DFT results

Within DFT (PBEsol), a Na-on-Ca substitution (11-fold site) in Ca3SiO (Imma) (1 in 18) is found to have a calculated energy separation between the highest filled and lowest empty states of 0.000 eV.
Within DFT-LDA, a Si-on-In substitution in AgInTe2 (P-4m2) (1 in 8) is found to have a calculated energy separation between the highest filled and lowest empty states of 0.000 eV.
Within HSE06 hybrid DFT, a Mg-on-Zn substitution in stannite Cu2ZnGeSe4 (I-42m) (1 in 4) is found to have a calculated energy separation between the highest filled and lowest empty states of 0.912 eV.
Within HSE06+D3(BJ), a P-on-Se substitution (site 1 of 3) in WMoSe3Te (P-3m1) (1 in 24) is found to have a calculated energy separation between the highest filled and lowest empty states of 0.000 eV.
Within PBEsol+U+SOC, GeBi4Te7 (P-3m1) is found to have a calculated energy separation between the highest filled and lowest empty states of 0.056 eV.
An As-on-Se substitution (site 2 of 3) in a sheet of Mo2SSe3 (1 in 18) was studied in HSE06 hybrid DFT, where its calculated energy separation between the highest filled and lowest empty states equals 0.000 eV.
Within DFT (PBEsol), a neutral vacant Al site (site 6 of 7) in Al7P3As4 (P1) (28-atom cell) is found to have a calculated energy separation between the highest filled and lowest empty states of 0.000 eV.
Within HISS, a neutral vacant Ba site in BaAlSiF (P4/nmm) (32-atom cell) is found to have a calculated energy separation between the highest filled and lowest empty states of 0.000 eV.
Within DFT (PBEsol), an In-on-Ge substitution (site 7 of 9) in Sn4Ge9Si3 (P1) (1 in 18) is found to have a calculated energy separation between the highest filled and lowest empty states of 0.000 eV.
Within HSE06 hybrid DFT, an As-on-Te substitution (site 1 of 3) in CuHg2AlTe4 (Pmn21) (6.25% As) (remark: doubtful: the run may have ended in a false, metastable or unconverged electronic or spin state) is found to have a calculated energy separation between the highest filled and lowest empty states of 0.000 eV.
Within B1WC, neutral antisite C on the S sublattice in LiCNS (Pnma) (32-atom cell) is found to have a calculated energy separation between the highest filled and lowest empty states of 2.363 eV, a net spin magnetic moment per cell of 2 μ_B and a largest atomic spin magnetic moment of 0.657 μ_B.
A Ga-on-Si substitution in Sn3Ge8Si (P3m1) (1 in 4) was studied in r2SCAN meta-GGA, where its calculated energy separation between the highest filled and lowest empty states equals 0.000 eV.